Relaxed structures from a DFT study of SiH3CH3 adsorbed on Si-terminated tetragonal MoSi2(112) precovered with 4.0 N(CH3)2 per nm²

They can include metastable forms and reference structures, such as a clean host or a free molecule. Learned potentials proposed many of the starting structures, and made any amorphous part.

A slab (C11H36Mo24N5Si61), relaxed in rev-vdW-DF2 with the first 48 atoms held:
137
Lattice="12.8556 0 0 -3.222 9.6417 0 0 0 27.5" pbc="T T F"
Si 3.178 3.18 6
Si 9.606 3.18 6
Si -0.039 6.394 6
Si 6.389 6.394 6
Si 3.172 9.608 6
Si 9.6 9.608 6
Si 5.609 2.397 6.673
Si 12.036 2.397 6.673
Si 2.392 5.611 6.673
Si 8.82 5.611 6.673
Si -0.825 8.825 6.673
Si 5.603 8.825 6.673
Mo 1.581 1.583 7.321
Mo 8.009 1.583 7.321
Mo 4.793 4.797 7.321
Mo 11.22 4.797 7.321
Mo 1.576 8.011 7.321
Mo 8.004 8.011 7.321
Si 3.982 0.769 7.968
Si 10.41 0.769 7.968
Si 0.765 3.983 7.968
Si 7.193 3.983 7.968
Si 3.977 7.197 7.968
Si 10.404 7.197 7.968
Si 3.196 3.199 8.641
Si 9.624 3.199 8.641
Si -0.02 6.413 8.641
Si 6.407 6.413 8.641
Si 3.191 9.627 8.641
Si 9.619 9.627 8.641
Mo 5.597 2.385 9.289
Mo 12.024 2.385 9.289
Mo 2.38 5.599 9.289
Mo 8.808 5.599 9.289
Mo -0.836 8.813 9.289
Mo 5.591 8.813 9.289
Si 1.57 1.571 9.937
Si 7.997 1.571 9.937
Si 4.781 4.785 9.937
Si 11.209 4.785 9.937
Si 1.564 7.999 9.937
Si 7.992 7.999 9.937
Si 4 0.787 10.609
Si 10.428 0.787 10.609
Si 0.784 4.001 10.609
Si 7.212 4.001 10.609
Si 3.995 7.215 10.609
Si 10.423 7.215 10.609
Mo 3.189 3.199 11.237
Mo -0.019 6.41 11.247
Mo 3.191 9.62 11.249
Mo 9.625 3.2 11.258
Mo 6.403 6.415 11.264
Mo 9.62 9.626 11.252
Si 2.405 5.618 11.841
Si 5.622 2.405 11.862
Si 12.034 2.403 11.862
Si 8.822 5.619 11.877
Si -0.813 8.821 11.864
Si 5.603 8.838 11.871
Si 1.574 1.576 12.734
Si 11.22 4.789 12.747
Si 7.999 1.569 12.796
Si 4.792 4.79 12.755
Si 1.555 8.014 12.752
Si 8.011 8.004 12.763
Mo 4.011 0.811 13.121
Mo 10.451 0.799 13.147
Mo 0.795 4.007 13.145
Mo 7.21 4.001 13.135
Mo 10.44 7.222 13.135
Mo 4.008 7.233 13.159
Si 3.157 3.167 13.806
Si 9.601 3.156 13.836
Si -0.081 6.388 13.846
Si 6.421 6.375 13.848
Si 3.144 9.601 13.835
Si 9.611 9.573 13.833
Si 2.401 5.676 14.288
Si -0.669 2.353 14.483
Si 5.575 2.52 14.486
Si 8.995 5.532 14.507
Si 5.739 8.827 14.489
Si -0.792 8.967 14.467
N -0.552 2.296 16.22
N 5.394 2.667 16.214
N -0.63 8.78 16.203
N 5.515 8.884 16.229
H 1.437 9.224 16.195
H 9.009 1.337 16.279
H 0.551 4.084 16.328
N 8.973 5.553 16.263
H 11.276 0.465 16.436
H 3.541 1.655 16.355
H 7.12 3.858 16.366
H 7.865 7.353 16.361
H 10.218 3.864 16.487
H 4.999 6.85 16.467
H -2.604 8.135 16.505
H 1.036 7.56 16.706
C 8.495 0.544 16.842
C 0.707 8.621 16.755
H 7.411 0.784 16.853
H -1.367 6.921 16.927
C 4.808 7.828 16.932
C -1.607 8.005 16.944
H 3.71 7.993 16.922
C 11.842 1.19 17.039
C 4.197 2.304 16.951
C 0.24 3.25 16.973
C 6.271 3.529 16.982
C 8.22 6.54 17.013
C 9.668 4.594 17.099
H 3.625 3.212 17.23
H 5.729 4.432 17.333
H 1.152 2.77 17.384
H -0.155 0.667 17.505
H 2.528 5.537 17.494
H 7.332 6.09 17.501
H -0.341 3.658 17.822
H 8.967 4.039 17.755
H 10.402 5.101 17.756
H 8.839 6.989 17.813
H 0.727 8.935 17.815
H 8.861 0.555 17.885
H 11.186 1.551 17.854
H 4.459 1.771 17.885
H 6.657 3.004 17.878
H 5.135 7.789 17.988
H -1.635 8.334 18
Si 2.182 5.733 18.938
H 0.695 5.83 19.055
H 2.768 7.032 19.387
H 2.4 3.358 19.665
H 3.933 4.232 19.882
C 2.84 4.315 19.979
H 2.603 4.468 21.042

A slab (C11H36Mo24N5Si61), relaxed in rev-vdW-DF2 with the first 48 atoms held:
137
Lattice="12.8556 0 0 -3.222 9.6417 0 0 0 27.5" pbc="T T F"
Si 3.178 3.18 6
Si 9.606 3.18 6
Si -0.039 6.394 6
Si 6.389 6.394 6
Si 3.172 9.608 6
Si 9.6 9.608 6
Si 5.609 2.397 6.673
Si 12.036 2.397 6.673
Si 2.392 5.611 6.673
Si 8.82 5.611 6.673
Si -0.825 8.825 6.673
Si 5.603 8.825 6.673
Mo 1.581 1.583 7.321
Mo 8.009 1.583 7.321
Mo 4.793 4.797 7.321
Mo 11.22 4.797 7.321
Mo 1.576 8.011 7.321
Mo 8.004 8.011 7.321
Si 3.982 0.769 7.968
Si 10.41 0.769 7.968
Si 0.765 3.983 7.968
Si 7.193 3.983 7.968
Si 3.977 7.197 7.968
Si 10.404 7.197 7.968
Si 3.196 3.199 8.641
Si 9.624 3.199 8.641
Si -0.02 6.413 8.641
Si 6.407 6.413 8.641
Si 3.191 9.627 8.641
Si 9.619 9.627 8.641
Mo 5.597 2.385 9.289
Mo 12.024 2.385 9.289
Mo 2.38 5.599 9.289
Mo 8.808 5.599 9.289
Mo -0.836 8.813 9.289
Mo 5.591 8.813 9.289
Si 1.57 1.571 9.937
Si 7.997 1.571 9.937
Si 4.781 4.785 9.937
Si 11.209 4.785 9.937
Si 1.564 7.999 9.937
Si 7.992 7.999 9.937
Si 4 0.787 10.609
Si 10.428 0.787 10.609
Si 0.784 4.001 10.609
Si 7.212 4.001 10.609
Si 3.995 7.215 10.609
Si 10.423 7.215 10.609
Mo -0.015 6.409 11.241
Mo 3.193 3.195 11.251
Mo 9.627 3.195 11.254
Mo 6.403 6.418 11.258
Mo 3.192 9.622 11.253
Mo 9.618 9.627 11.253
Si 2.401 5.618 11.844
Si 5.615 2.406 11.868
Si 12.043 2.398 11.867
Si 8.826 5.619 11.872
Si -0.832 8.838 11.88
Si 5.602 8.838 11.877
Si 4.803 4.777 12.747
Si 11.216 4.779 12.745
Si 1.583 8.013 12.71
Si 8.017 8.006 12.742
Si 1.575 1.561 12.774
Si 8.01 1.565 12.779
Mo 4.02 0.796 13.135
Mo 10.449 0.8 13.149
Mo 0.799 4.011 13.148
Mo 7.221 4.006 13.129
Mo 10.436 7.211 13.119
Mo 4.005 7.229 13.156
Si 3.191 3.109 13.843
Si 9.608 3.142 13.836
Si -0.04 6.35 13.801
Si 6.431 6.36 13.832
Si 3.174 9.577 13.846
Si 9.622 9.532 13.856
Si 2.543 5.54 14.288
Si -0.663 2.344 14.49
Si 5.775 2.371 14.479
Si 9.062 5.503 14.493
Si -0.496 8.661 14.486
Si 5.84 8.739 14.492
N -0.597 2.369 16.23
N 5.621 2.497 16.207
N 9.037 5.569 16.243
H 8.434 7.592 16.233
N -0.556 8.556 16.243
N 5.601 8.743 16.232
H 8.737 1.212 16.285
H 0.701 4.022 16.285
H 6.638 4.339 16.298
H 4.518 0.712 16.449
H 1.905 0.874 16.389
H 11.06 0.655 16.495
H 5.407 6.653 16.456
H 9.601 3.568 16.553
H 0.264 6.642 16.612
H -1.521 6.665 16.597
C 8.371 0.342 16.85
H 3.925 7.571 16.823
H 7.264 0.402 16.869
C 5.948 3.73 16.901
C 8.609 6.769 16.942
C -0.619 7.243 16.881
C 5.032 7.586 16.9
C -1.37 9.553 16.922
C 4.741 1.646 16.984
C 0.185 3.339 16.974
H -2.436 9.253 16.96
C 11.54 1.446 17.089
H 5.034 4.328 17.103
C 9.383 4.479 17.13
H 3.779 2.158 17.198
H 7.668 6.587 17.496
H 0.945 2.838 17.607
H -0.457 3.941 17.647
H 10.76 1.967 17.676
H 10.283 4.724 17.729
H 2.613 5.596 17.674
H 9.369 7.099 17.676
H 12.228 0.972 17.814
H 8.564 4.256 17.84
H 8.737 0.413 17.892
H 6.421 3.509 17.876
H 2.205 0.064 17.959
H 5.208 1.393 17.955
H -0.619 7.366 17.978
H 5.308 7.594 17.972
H 1.594 8.342 18.292
Si 2.245 6.055 19.051
C 2.145 7.929 19.15
H 3.149 8.377 19.151
H 0.929 5.437 19.4
H 3.269 5.528 20.004
H 1.634 8.24 20.072

A slab (C11H36Mo24N5Si61), relaxed in rev-vdW-DF2 with the first 48 atoms held:
137
Lattice="12.8556 0 0 -3.222 9.6417 0 0 0 27.5" pbc="T T F"
Si 3.178 3.18 6
Si 9.606 3.18 6
Si -0.039 6.394 6
Si 6.389 6.394 6
Si 3.172 9.608 6
Si 9.6 9.608 6
Si 5.609 2.397 6.673
Si 12.036 2.397 6.673
Si 2.392 5.611 6.673
Si 8.82 5.611 6.673
Si -0.825 8.825 6.673
Si 5.603 8.825 6.673
Mo 1.581 1.583 7.321
Mo 8.009 1.583 7.321
Mo 4.793 4.797 7.321
Mo 11.22 4.797 7.321
Mo 1.576 8.011 7.321
Mo 8.004 8.011 7.321
Si 3.982 0.769 7.968
Si 10.41 0.769 7.968
Si 0.765 3.983 7.968
Si 7.193 3.983 7.968
Si 3.977 7.197 7.968
Si 10.404 7.197 7.968
Si 3.196 3.199 8.641
Si 9.624 3.199 8.641
Si -0.02 6.413 8.641
Si 6.407 6.413 8.641
Si 3.191 9.627 8.641
Si 9.619 9.627 8.641
Mo 5.597 2.385 9.289
Mo 12.024 2.385 9.289
Mo 2.38 5.599 9.289
Mo 8.808 5.599 9.289
Mo -0.836 8.813 9.289
Mo 5.591 8.813 9.289
Si 1.57 1.571 9.937
Si 7.997 1.571 9.937
Si 4.781 4.785 9.937
Si 11.209 4.785 9.937
Si 1.564 7.999 9.937
Si 7.992 7.999 9.937
Si 4 0.787 10.609
Si 10.428 0.787 10.609
Si 0.784 4.001 10.609
Si 7.212 4.001 10.609
Si 3.995 7.215 10.609
Si 10.423 7.215 10.609
Mo 3.19 3.198 11.237
Mo -0.019 6.41 11.247
Mo 3.191 9.62 11.249
Mo 9.625 3.2 11.258
Mo 6.403 6.415 11.264
Mo 9.62 9.625 11.252
Si 2.405 5.618 11.841
Si 5.622 2.404 11.862
Si 12.034 2.403 11.862
Si 8.822 5.619 11.877
Si -0.814 8.821 11.864
Si 5.603 8.838 11.871
Si 1.574 1.576 12.734
Si 11.22 4.789 12.746
Si 7.999 1.568 12.796
Si 4.792 4.79 12.755
Si 1.555 8.014 12.752
Si 8.011 8.004 12.763
Mo 4.011 0.811 13.122
Mo 10.451 0.799 13.147
Mo 0.795 4.007 13.145
Mo 7.21 4.001 13.135
Mo 10.44 7.222 13.135
Mo 4.008 7.233 13.159
Si 3.157 3.166 13.807
Si 9.601 3.157 13.835
Si -0.08 6.387 13.846
Si 6.42 6.375 13.849
Si 3.144 9.601 13.835
Si 9.612 9.573 13.834
Si 2.403 5.674 14.287
Si -0.671 2.354 14.482
Si 5.578 2.518 14.486
Si 8.995 5.532 14.508
Si 5.738 8.828 14.489
Si -0.793 8.966 14.467
N -0.556 2.301 16.219
N 5.397 2.664 16.213
N -0.632 8.776 16.203
N 5.514 8.887 16.229
H 1.441 9.188 16.191
H 9.007 1.34 16.275
H 0.543 4.092 16.325
N 8.971 5.551 16.264
H 11.273 0.47 16.439
H 3.557 1.629 16.355
H 7.109 3.874 16.365
H 7.866 7.352 16.363
H 10.21 3.856 16.486
H 4.998 6.853 16.469
H -2.614 8.159 16.507
H 1.016 7.53 16.703
C 8.494 0.547 16.84
C 0.704 8.596 16.753
H 7.409 0.788 16.851
H -1.395 6.927 16.927
C 4.808 7.831 16.934
C -1.619 8.015 16.945
H 3.71 7.997 16.928
C 11.837 1.196 17.041
C 4.208 2.281 16.953
C 0.238 3.255 16.97
C 6.265 3.534 16.981
C 8.221 6.539 17.015
C 9.664 4.59 17.098
H 3.628 3.18 17.242
H 5.713 4.43 17.334
H 1.152 2.777 17.376
H -0.16 0.676 17.509
H 2.552 5.516 17.498
H 7.333 6.089 17.503
H -0.341 3.661 17.822
H 8.962 4.038 17.757
H 10.402 5.095 17.754
H 8.841 6.986 17.814
H 0.73 8.909 17.813
H 8.86 0.56 17.883
H 11.181 1.559 17.855
H 4.48 1.743 17.882
H 6.659 3.013 17.876
H 5.138 7.793 17.989
H -1.642 8.343 18.001
Si 2.197 5.708 18.94
H 0.712 5.846 19.043
H 2.816 6.985 19.407
H 2.341 3.321 19.646
H 3.894 4.151 19.893
C 2.803 4.263 19.976
H 2.555 4.412 21.037

A slab (C11H36Mo24N5Si61), relaxed in rev-vdW-DF2 with the first 48 atoms held:
137
Lattice="12.8556 0 0 -3.222 9.6417 0 0 0 27.5" pbc="T T F"
Si 3.178 3.18 6
Si 9.606 3.18 6
Si -0.039 6.394 6
Si 6.389 6.394 6
Si 3.172 9.608 6
Si 9.6 9.608 6
Si 5.609 2.397 6.673
Si 12.036 2.397 6.673
Si 2.392 5.611 6.673
Si 8.82 5.611 6.673
Si -0.825 8.825 6.673
Si 5.603 8.825 6.673
Mo 1.581 1.583 7.321
Mo 8.009 1.583 7.321
Mo 4.793 4.797 7.321
Mo 11.22 4.797 7.321
Mo 1.576 8.011 7.321
Mo 8.004 8.011 7.321
Si 3.982 0.769 7.968
Si 10.41 0.769 7.968
Si 0.765 3.983 7.968
Si 7.193 3.983 7.968
Si 3.977 7.197 7.968
Si 10.404 7.197 7.968
Si 3.196 3.199 8.641
Si 9.624 3.199 8.641
Si -0.02 6.413 8.641
Si 6.407 6.413 8.641
Si 3.191 9.627 8.641
Si 9.619 9.627 8.641
Mo 5.597 2.385 9.289
Mo 12.024 2.385 9.289
Mo 2.38 5.599 9.289
Mo 8.808 5.599 9.289
Mo -0.836 8.813 9.289
Mo 5.591 8.813 9.289
Si 1.57 1.571 9.937
Si 7.997 1.571 9.937
Si 4.781 4.785 9.937
Si 11.209 4.785 9.937
Si 1.564 7.999 9.937
Si 7.992 7.999 9.937
Si 4 0.787 10.609
Si 10.428 0.787 10.609
Si 0.784 4.001 10.609
Si 7.212 4.001 10.609
Si 3.995 7.215 10.609
Si 10.423 7.215 10.609
Mo 9.615 3.2 11.244
Mo 3.19 9.632 11.25
Mo 9.616 9.626 11.242
Mo 3.195 3.199 11.256
Mo -0.02 6.416 11.26
Mo 6.411 6.406 11.259
Si 5.615 2.406 11.841
Si 12.046 2.406 11.863
Si 2.397 5.612 11.875
Si 8.834 5.613 11.867
Si -0.818 8.828 11.865
Si 5.617 8.819 11.877
Si 8.014 1.592 12.703
Si 4.776 4.816 12.748
Si 1.563 1.575 12.765
Si 11.195 4.786 12.785
Si 1.566 8.014 12.753
Si 7.989 8.011 12.761
Mo 4.015 0.802 13.15
Mo 10.441 0.807 13.13
Mo 0.778 4.004 13.13
Mo 3.999 7.226 13.126
Mo 10.434 7.235 13.14
Mo 7.229 4.015 13.159
Si 3.106 3.222 13.849
Si 9.575 3.174 13.834
Si -0.087 6.394 13.843
Si 3.152 9.61 13.819
Si 9.542 9.614 13.82
Si 6.347 6.423 13.855
Si 5.544 2.535 14.278
Si -0.842 2.529 14.487
Si 8.792 5.789 14.478
Si 2.263 5.853 14.489
Si -0.92 9.038 14.485
Si 5.494 9.107 14.486
N -0.823 2.475 16.225
H 4.305 4.96 16.177
N 8.869 5.577 16.211
N 2.386 5.829 16.239
N 5.468 8.997 16.241
N -0.938 9.153 16.224
H 4.193 0.39 16.305
H 0.915 3.65 16.343
H -1.958 6.141 16.294
H 7.503 8.441 16.311
H 10.251 1.359 16.419
H 6.91 4.824 16.423
H 9.997 8.315 16.478
H 0.564 6.828 16.591
H 3.467 9.554 16.623
H 3.771 7.801 16.762
H 8.188 3.686 16.912
H 10.566 4.499 16.893
C 7.894 4.758 16.908
C 3.49 5.15 16.894
C 10.175 5.533 16.856
H 6.384 7.181 16.891
C 6.568 8.276 16.867
C 4.205 8.802 16.943
C 3.332 0.194 16.96
C 11.054 1.781 17.039
C 0.236 3.089 17
C 1.402 6.383 17.149
C -2.076 8.821 17.062
H 3.177 4.175 17.323
H 2.98 1.165 17.365
H 5.915 2.395 17.399
H 0.711 0.093 17.511
H 11.521 0.956 17.611
H 0.827 2.329 17.55
H 3.901 5.762 17.72
H 10.599 2.473 17.775
H -0.186 3.783 17.754
H 0.997 5.615 17.834
H 1.849 7.181 17.776
H 0.45 9.223 17.816
H 10.109 5.919 17.89
H -1.774 8.155 17.892
H 6.714 8.62 17.909
H 7.794 5.095 17.957
H 4.362 8.925 18.03
H 8.356 1.371 18.829
Si 6.014 2.218 18.883
H 5.269 0.977 19.252
C 7.802 2.094 19.446
H 8.312 3.064 19.367
H 5.333 3.38 19.534
H 7.854 1.765 20.494

A slab (C10H30Mo24N5Si60), relaxed in rev-vdW-DF2 with the first 48 atoms held:
129
Lattice="12.8556 0 0 -3.222 9.6417 0 0 0 27.5" pbc="T T F"
Si 3.178 3.18 6
Si 9.606 3.18 6
Si -0.039 6.394 6
Si 6.389 6.394 6
Si 3.172 9.608 6
Si 9.6 9.608 6
Si 5.609 2.397 6.673
Si 12.036 2.397 6.673
Si 2.392 5.611 6.673
Si 8.82 5.611 6.673
Si -0.825 8.825 6.673
Si 5.603 8.825 6.673
Mo 1.581 1.583 7.321
Mo 8.009 1.583 7.321
Mo 4.793 4.797 7.321
Mo 11.22 4.797 7.321
Mo 1.576 8.011 7.321
Mo 8.004 8.011 7.321
Si 3.982 0.769 7.968
Si 10.41 0.769 7.968
Si 0.765 3.983 7.968
Si 7.193 3.983 7.968
Si 3.977 7.197 7.968
Si 10.404 7.197 7.968
Si 3.196 3.199 8.641
Si 9.624 3.199 8.641
Si -0.02 6.413 8.641
Si 6.407 6.413 8.641
Si 3.191 9.627 8.641
Si 9.619 9.627 8.641
Mo 5.597 2.385 9.289
Mo 12.024 2.385 9.289
Mo 2.38 5.599 9.289
Mo 8.808 5.599 9.289
Mo -0.836 8.813 9.289
Mo 5.591 8.813 9.289
Si 1.57 1.571 9.937
Si 7.997 1.571 9.937
Si 4.781 4.785 9.937
Si 11.209 4.785 9.937
Si 1.564 7.999 9.937
Si 7.992 7.999 9.937
Si 4 0.787 10.609
Si 10.428 0.787 10.609
Si 0.784 4.001 10.609
Si 7.212 4.001 10.609
Si 3.995 7.215 10.609
Si 10.423 7.215 10.609
Mo 3.19 3.198 11.237
Mo -0.02 6.41 11.247
Mo 3.191 9.62 11.248
Mo 9.625 3.199 11.258
Mo 6.403 6.416 11.264
Mo 9.62 9.626 11.254
Si 2.406 5.617 11.84
Si 5.623 2.404 11.862
Si 12.033 2.402 11.863
Si 8.822 5.619 11.876
Si -0.813 8.821 11.865
Si 5.603 8.839 11.873
Si 1.575 1.577 12.734
Si 11.219 4.788 12.747
Si 1.555 8.015 12.749
Si 7.998 1.569 12.799
Si 4.792 4.791 12.756
Si 8.011 8.005 12.762
Mo 4.012 0.811 13.123
Mo 0.796 4.008 13.143
Mo 7.21 4.002 13.135
Mo 10.439 7.222 13.133
Mo 10.451 0.8 13.153
Mo 4.006 7.233 13.157
Si 3.156 3.168 13.807
Si 9.6 3.158 13.837
Si -0.084 6.391 13.844
Si 6.421 6.376 13.847
Si 3.143 9.601 13.834
Si 9.61 9.576 13.836
Si 2.39 5.688 14.284
Si -0.671 2.369 14.487
Si 5.573 2.527 14.486
Si 8.997 5.535 14.504
Si 5.736 8.819 14.494
Si -0.805 8.976 14.467
N -0.55 2.328 16.223
N 5.404 2.672 16.213
N -0.656 8.796 16.205
N 5.498 8.861 16.235
H 1.437 9.077 16.18
H 8.909 1.323 16.28
H 0.658 4.049 16.316
N 8.984 5.563 16.26
H 3.574 1.624 16.369
H 7.115 3.883 16.351
H 7.874 7.361 16.361
H 11.195 0.549 16.45
H 10.235 3.878 16.48
H 5.066 6.809 16.472
H -2.675 8.317 16.523
C 8.429 0.511 16.846
H 0.912 7.467 16.755
C 0.666 8.552 16.763
H 7.336 0.71 16.859
C 4.837 7.776 16.941
H 3.732 7.895 16.941
C 4.244 2.249 16.975
C 0.27 3.261 16.976
C 6.295 3.516 16.984
C 8.227 6.546 17.012
H -1.537 7.023 16.981
C -1.691 8.122 16.966
C 11.752 1.277 17.058
C 9.673 4.599 17.094
H 3.671 3.13 17.331
H 1.13 2.742 17.444
H 5.751 4.393 17.392
H 7.339 6.092 17.495
H 12.559 0.743 17.595
H 8.97 4.035 17.738
H 11.064 1.695 17.818
H 6.723 2.963 17.843
H -0.317 3.737 17.785
H 10.398 5.105 17.763
H 8.844 6.992 17.815
H 0.714 8.902 17.809
H 8.796 0.539 17.889
H 4.549 1.669 17.867
H 5.177 7.747 17.992
H -1.695 8.485 18.01
